Simulation summary

- Ge2SbSe3 in P-1, neutral germanium vacancy defect (3-fold site), 36-atom cell: rVV10 density of states within about 0.4 eV of the Fermi energy 0.361 states/eV per atom